Calculated properties

HfNiGe (space group P-62m)
functional: PBEsol+DMFT
maximum long-time d-shell magnetic moment in the paramagnetic phase: 0.061 μB
largest instantaneous d-shell magnetic moment: 1.017 μB
quasiparticle mass enhancement: 1.169

Mo3Pt5 (space group Cmmm)
functional: PBEsol+DMFT
maximum long-time d-shell magnetic moment in the paramagnetic phase: 0.322 μB
largest instantaneous d-shell magnetic moment: 1.823 μB
quasiparticle mass enhancement: 1.150

O4TiW (space group I41md), (001) plane strained biaxially by +2.4%, remaining dimensions unchanged
functional: PBEsol+DMFT
maximum long-time d-shell magnetic moment in the paramagnetic phase: 0.101 μB
largest instantaneous d-shell magnetic moment: 1.220 μB
quasiparticle mass enhancement: 1.056

Cu2MgN4W (space group I-42m), -3% uniaxial strain parallel to [100]
functional: PBEsol+DMFT
maximum long-time d-shell magnetic moment in the paramagnetic phase: 0.025 μB
largest instantaneous d-shell magnetic moment: 0.489 μB
quasiparticle mass enhancement: 1.014

CuNiO6 (space group R-3)
functional: PBEsol+DMFT
maximum long-time d-shell magnetic moment in the paramagnetic phase: 0.062 μB
largest instantaneous d-shell magnetic moment: 1.264 μB
quasiparticle mass enhancement: 1.043

Cu4Fe3 (space group R3)
functional: PBEsol+DMFT
maximum long-time d-shell magnetic moment in the paramagnetic phase: 1.926 μB
largest instantaneous d-shell magnetic moment: 2.410 μB
quasiparticle mass enhancement: 4.587

C2CaFe2 (space group I4/mmm), pressurized to 6 GPa
functional: PBEsol+DMFT
maximum long-time d-shell magnetic moment in the paramagnetic phase: 0.164 μB
largest instantaneous d-shell magnetic moment: 1.675 μB
quasiparticle mass enhancement: 1.265

Co2Ni9As (space group P4/mmm), -0.8% biaxial strain in the (001) plane
functional: PBEsol+DMFT
maximum long-time d-shell magnetic moment in the paramagnetic phase: 1.367 μB
largest instantaneous d-shell magnetic moment: 1.778 μB
quasiparticle mass enhancement: 2.730